Calculated properties

MACE-MPA-0 (machine-learned potential) predicts that C3 N6 Sc2 in C2/m, monoclinic has a bulk modulus K of 142 GPa.

r2SCAN meta-GGA gives the (010) surface of Ag3Zn3Al2 in C2/m (11.4 Å film) a work function of 4.5 eV.

DD-r²SCANH gives neutral B(i) in rhombohedral BN (50-atom simulation cell) a computed electronic gap between occupied and empty levels of 2.845 eV, a net spin magnetic moment per cell of 1 μ_B and a largest local magnetic moment (spin contribution) of 0.158 μ_B.

r²SCAN+SOC gives Cd(Ag) in Ag1 Zr4 in I4/mmm, tetragonal (1-in-5 replacement) a DOS within ~0.4 eV of EF of 0.963 states/eV per atom.

DFT (PBEsol) predicts that Hg(Al) (site 2 of 6) in Ag1 Al6 Cu3 in P3m1, trigonal (1-in-18 replacement) has a DOS within ~0.4 eV of EF of 0.296 states/eV per atom.

HSEsol predicts that the (010) face of La1 Rh2 Zn5 in Immm, orthorhombic (3.7-Å-thick slab) has a computed band gap of 0.0 eV.

HSE06 hybrid DFT gives Zn substituting for Al in IrAl2O6 in P42/mnm (1 in 8) a ΔE_sub of 6.0 eV.

r2SCAN meta-GGA predicts that I(Br) in a sheet of C3NH5Br (I doping level: 25%) has a separation of the outermost nuclei along the surface normal of 4.133 Å, an average nearest-neighbor distance at the 3-coordinate dopant site of 2.441 Å and a change in the in-plane area per atom of 1.860 %.

DFT (PBEsol) gives the (010) face of In2 Ir1 La1 in Cmcm, orthorhombic (5.1-Å-thick slab) a DOS within ~0.2 eV of EF of 0.936 states/eV per atom.

HSE06 hybrid DFT gives Cu(Zn) in Ba1 Sn2 Zn1 in C2/c, monoclinic (1-in-8 replacement) a DOS within ~0.4 eV of EF of 0.248 states/eV per atom.

DFT (PBEsol) predicts that the (11-20) surface of InAl2P2Sb in P3m1 (8.1 Å film) has an electron affinity of 4.2 eV.

r2SCAN meta-GGA predicts that Pt(Zn) in wurtzite ZnSe in P6_3mc, hexagonal (1-in-18 replacement) has a unit-cell parameter a of 3.986 Å, a lattice constant c of 6.628 Å, an average nearest-neighbor distance at the 4-coordinate dopant site of 2.503 Å and a relative variation of the volume per atom of 0.199 %.